First-principles data

[harmonic transition-state theory on optB88-vdW//rev-vdW-DF2] CH3OH* → CH3O* + H* on Ru(10-15) with 1.2 chd per nm², 1.69 nm² cell, chd: 1,3-cyclohexadiene (remark: the same calculation in rev-vdW-DF2 missed its lab check on clean surfaces' barriers; any barrier to entering the layer is left out): log10(s_r) at 300 °C, with s_r the reactive sticking coefficient without blocking by the layer = -0.2
[r2SCAN+rVV10] hydroxylated monoclinic HfO2(-111), with 2.3 terminal OH and 2.3 bridging OH per nm², reaction O-ZrCl3* + H2O → O-ZrCl2(OH)* + HCl (co-reactant's ligand exchange; following O-H* + ZrCl4 → O-ZrCl3* + HCl; the grafted Zr is bonded to two O and one OH of the surface), 1.31 nm² cell: position of the slab's highest filled level on the vacuum scale prior to the reaction step = -7.78 eV, position of the initial slab's lowest empty electronic state relative to E_vac = -3.04 eV, highest occupied orbital energy E_HOMO of the reacted slab (vacuum level at zero, any gaseous product desorbed) = -7.08 eV, slab LUMO energy relative to vacuum after the reaction step (any gaseous product removed) = -2.30 eV
[r2SCAN+rVV10 on rev-vdW-DF2 geometries] bare Cu(110) surface, ordered monolayer of the carboxylic acid C19H38O2 (R-COOH → RCOO* + ½ H2, R = octadecyl), 3.72 molecules per nm², 1 per cell (remark: not checked against measurements; a thicker slab binds a little more weakly): energy of reaction per attached molecule starting from the unfunctionalised substrate and the gas (negative if downhill) = -2.84 eV
[TASK on r2SCAN+rVV10 geometries] MFM capacitor at 0 V (ferroelectric: Pca21 Hf0.5Zr0.5O2 (111), both electrodes: Ir (111)), 6 cation planes thick, ordered alloy, fcc Ir strained to fit the film, abrupt single-domain model, polarization counted from cubic fluorite, with 1/2 O removed for each outermost cation at its top interface (remark: not checked against measurements): ferroelectric modulation of the two-interface mean electron barrier (P↑ minus P↓) = -0.11 eV
[transition-state theory on r2SCAN+rVV10] α-cristobalite SiO2(101) with 4.9 single silanols per nm², reaction O-AlMe2* + Me2NNH2 → O-AlMe(NHNMe2)* + CH4 (co-reactant's ligand exchange; following O-H* + AlMe3 → O-AlMe2* + CH4; the grafted Al is bonded to one O and one OH of the surface), 1.63 nm² cell (remark: this method missed its lab check on barriers): decadic logarithm of the unimolecular rate constant (s⁻¹) for reaction of the adsorbed complex at 100 °C = 2.9, decadic logarithm of the unimolecular rate constant (s⁻¹) for reaction of the adsorbed complex at 200 °C = 4.8, decadic logarithm of the unimolecular rate constant (s⁻¹) for reaction of the adsorbed complex at 300 °C = 6.0, decadic logarithm of the unimolecular rate constant (s⁻¹) for reaction of the adsorbed complex at 400 °C = 6.8
[HSE06] α-Al2O3 (R-3c), C on Al's site next to Zn on Al's site, charge -1, spin 1/2, about C1 symmetry, nucleus: Al with 6 O at 1.75 to 2.12 Å, 3.09 Å from the atom with the most spin: ∫(ρ↑ − ρ↓) dV over the atom's Voronoi cell = 0.007 electrons, site-projected net spin of s character (PAW sphere) = 0.002 electrons, p-projected spin magnetization within the atom's PAW sphere = 0.003 electrons, d-projected spin magnetization within the atom's PAW sphere = 0.001 electrons
[HSE06 ΔSCF on r2SCAN+rVV10 geometries] pristine monoclinic ZrO2(-111), surface Zr atom (bonded to 6 O, and to Cl of the adsorbate; 1.4 Å below the adsorbate-free surface's top heavy atom) beside intact adsorbed Cl2, coverage 0.75 per nm² (remark: its lab check passed, but had no case like this; at best metastable, as a reacted form is lower; less sure for a transition metal in a compound): Zr 3d5/2 relative binding energy (substrate line set to zero) = 0.02 eV
[HSE06] SiO2/Si0.75Ge0.25(110) strained to Si, added N atom (bonded to 3 Si at 1.81 to 1.82 Å; 1.2 Å into the Si0.75Ge0.25 from the interface) at a Si dangling bond (backed by three Si, a centre of the Pb family) with N in place of the Si (charge 0; 1.2 Å into the Si0.75Ge0.25 from the interface) in a stack (remark: one small model of the interface): ground-state intrinsic atomic orbital charge q_IAO of N = -1.01 e